DFT results

At the r²SCAN level, an O atom (bonded to 3 In and 1 Zn; 3.31 Å from the defect) at an O vacancy (charge 0; the missing O was bonded to 1 In, 1 Ga and 1 Zn; nearest metals In at 1.6 Å, Ga at 1.7 Å, Zn at 1.8 Å, In at 3.7 Å and Zn at 4.0 Å) in a-InGaZnO4 at a low density of 4.75 g/cm³ (remark: not checked against measurements; a learned potential made the glass; with the core hole its sign may differ) shows an initial-state O 1s binding-energy shift (relative to its element's mean in the defect-free film) of 0.04 eV and an initial-state O 1s binding-energy shift (relative to the same atom without the defect) of 0.04 eV.